Compound, Case, Functional, Result
"the second intermediate in the aqueous cleavage of the Si-Si bond of SiF2-Si on an edge of a ten-atom cage cut from silicon and capped with H, as on a (100) face (a cluster model of silicon) by F⁻ with NH4⁺", "3 further explicit waters, etchant at 1 mol/L, its parts already together, associative path; at this point: with the bond broken and a new group on the center", ωB97M-V/SMD//B3LYP-D4, intrinsic atomic orbital charge on the central Si 1.68 e; intrinsic atomic orbital charge on the leaving Si -0.43 e
second transition state in the aqueous cleavage of the Si-Si bond of SiH2-SiH2 in the ring SiH2(SiH2)4 (a cluster model of amorphous silicon) by water, "3 further explicit waters, in pure water, direct path with no adduct; at this point: 2 H transfers", ωB97M-V/SMD//B3LYP-D4, intrinsic atomic orbital charge on the central Si 0.84 e; intrinsic atomic orbital charge on the leaving Si -0.12 e
fifth transition state in the aqueous cleavage of the Si-Sn bond of SiH2(OH)-SnH3 (a cluster model of SiGeSn) by HF2⁻, "3 further explicit waters, etchant at 1 mol/L, associative path; at this point: 2 H transfers", ωB97M-V/SMD//B3LYP-D4, intrinsic atomic orbital charge on the central Si 1.46 e; intrinsic atomic orbital charge on the leaving Sn 0.13 e
transition state 3 for the OH⁻-mediated scission of the Si–Si bond in Si(SiH₃)₂(OH)–SiH₃ (model cluster for Si) in water, "6 further explicit waters, etchant at 1 mol/L, associative path; at this point: H transfer", ωB97M-V/SMD//B3LYP-D4, intrinsic atomic orbital charge on the central Si 1.04 e; intrinsic atomic orbital charge on the leaving Si -0.03 e
second transition state in the aqueous cleavage of the Si-C bond of Si(OH)3-CH3 (a cluster model of a low-k organosilicate) by acid hydrolysis with H3O⁺, "6 further explicit waters, etchant at 1 mol/L, dissociative path; at this point: H transfer", ωB97M-V/SMD//B3LYP-D4, intrinsic atomic orbital charge on the central Si 1.96 e; intrinsic atomic orbital charge on the leaving C -0.68 e
the third transition state in the aqueous cleavage of the Si-Ge bond of Si(OH)3-Ge(GeH3)3 (a cluster model of SiGe) by OH⁻, "3 further explicit waters, etchant at 1 mol/L, associative path; at this point: H transfer", ωB97M-V/SMD//B3LYP-D4, intrinsic atomic orbital charge on the central Si 1.91 e; intrinsic atomic orbital charge on the leaving Ge -0.28 e
second intermediate in the aqueous cleavage of the Si-Si bond of Si(OH)3-Si(GeH3)3 (a cluster model of SiGe) by HF2⁻, "3 further explicit waters, etchant at 1 mol/L, associative path; at this point: with the bond broken and a new group on the center", ωB97M-V/SMD//B3LYP-D4, intrinsic atomic orbital charge on the central Si 1.99 e; intrinsic atomic orbital charge on the leaving Si -0.40 e; Si-F Wiberg bond order (new bond) 0.61
transition state 3 for the OH⁻-mediated scission of the Si–Si bond in SiH₂(SiH₃)–SiH₃ (model cluster for Si) in water, "2 further explicit waters, etchant at 1 mol/L, associative path; at this point: H transfer", ωB97M-V/SMD//B3LYP-D4, intrinsic atomic orbital charge on the central Si 0.85 e; intrinsic atomic orbital charge on the leaving Si -0.02 e
second intermediate in the aqueous cleavage of the Si-Ge bond of SiH(OH)₂-GeH₃ (a cluster model of SiGe) by water (helped by NH₃), "3 further explicit waters, etchant at 1 mol/L, associative path; at this point: with the bond broken and a new group on the center", ωB97M-V/SMD//B3LYP-D4, intrinsic atomic orbital charge on the central Si 1.67 e; intrinsic atomic orbital charge on the leaving Ge -0.36 e
the third transition state in the aqueous cleavage of the Si-Si bond of SiHF2-SiH3 (a cluster model of silicon) by water (helped by NH3), "3 further explicit waters, etchant at 1 mol/L, associative path; at this point: 2 H transfers", ωB97M-V/SMD//B3LYP-D4, intrinsic atomic orbital charge on the central Si 1.78 e; intrinsic atomic orbital charge on the leaving Si -0.05 e
third transition state in the aqueous cleavage of the Si-Si bond of SiH(OSiH3)2-SiH3 (a cluster model of silicon's native oxide) by OH⁻ with N(CH3)4⁺, "3 further explicit waters, etchant at 1 mol/L, its parts already together, associative path; at this point: H transfer", ωB97M-V/SMD//B3LYP-D4, intrinsic atomic orbital charge on the central Si 1.66 e; intrinsic atomic orbital charge on the leaving Si -0.09 e
the third transition state in the aqueous cleavage of the Si-Si bond of SiH3-SiH3 (a cluster model of silicon) by water, "6 further explicit waters, in pure water, associative path; at this point: H transfer", ωB97M-V/SMD//B3LYP-D4, intrinsic atomic orbital charge on the central Si 1.01 e; intrinsic atomic orbital charge on the leaving Si -0.13 e
third activated complex of the reaction in which an aqueous OH⁻ ion breaks the silicon–germanium bond of the SiGe model compound Si(GeH₃)(OH)₂-GeH₃, "6 further explicit waters, etchant at 1 mol/L, associative path; at this point: H transfer", ωB97M-V/SMD//B3LYP-D4, intrinsic atomic orbital charge on the central Si 1.54 e; intrinsic atomic orbital charge on the leaving Ge -0.12 e
second intermediate on the aqueous F⁻ pathway for breaking the Si-Ge bond of the Si(GeH₃)(OH)F-GeH₃ cluster representing SiGe, "3 further explicit waters, etchant at 1 mol/L, associative path; at this point: with the bond broken and a new group on the center", ωB97M-V/SMD//B3LYP-D4, intrinsic atomic orbital charge on the central Si 1.66 e; intrinsic atomic orbital charge on the leaving Ge -0.39 e
the fourth transition state in the aqueous cleavage of the Si-O bond of SiF3-OSi(OH)3 (a cluster model of SiO2) by H3PO4, "1 further explicit water, etchant at 1 mol/L, associative path; at this point: Si-O breaks", ωB97M-V/SMD//B3LYP-D4, intrinsic atomic orbital charge on the central Si 2.05 e; intrinsic atomic orbital charge on the leaving O -0.90 e
fifth intermediate in the aqueous cleavage of the Si-H bond of SiH(NH2)2-H (a cluster model of hydrogen-rich nitride or polysilazane) by water, "3 further explicit waters, in pure water, associative path; at this point: with the bond broken and a new group on the center", ωB97M-V/SMD//B3LYP-D4, intrinsic atomic orbital charge on the central Si 1.59 e; intrinsic atomic orbital charge on the leaving H -0.55 e